Calculations on AlOs2Si (No. 225) with r²SCAN yield a volume of 12.9 Å³/atom.